First-principles data

Task: estimate the DFT (PBEsol) result for ZnSnCdO3 (Pmm2, #25).
Answer: E_f -1.10 eV atom⁻¹

Task: estimate the DFT (PBEsol) result for ordered Ge0.5Si0.5O2 (Imm2, #44).
Answer: E_f -2.13 eV atom⁻¹

Task: estimate the PET-MAD-S 1.6 (machine-learned potential) result for ordered Ta0.5Nb0.5W (Pmmm, #47).
Answer: E_f -0.05 eV atom⁻¹

Q: What does DFT (PBE) give for SnSi5 (P3m1, #156)?
A: The E_f is 0.11 eV atom⁻¹.